{"compound": "PbSe", "space_group": "Cmcm", "method": "HSE06@PBE", "calculated direct band gap [eV]": 1.149, "experiment": "PbSe (rocksalt, Fm-3m): smallest direct gap = 0.29 eV (300 K, direct)"}
{"compound": "hexagonal GeSb₂Te₄", "method": "hybrid DFT (HSE06)", "calculated band gap [eV]": 0.48}
{"compound": "Pt₆GaSn", "space_group": "P4/mmm", "method": "DFT (PBE)", "near-Fermi-level density of states (DOS, window half-width ≈ 0.4 eV) [states/eV per atom]": 0.451}
{"compound": "NbSSe", "space_group": "R3m", "system": "2D sheet, 2-layer stack", "method": "DFT (PBE)", "near-Fermi-level density of states (DOS, window half-width ≈ 0.2 eV) [states/eV per atom]": 0.893}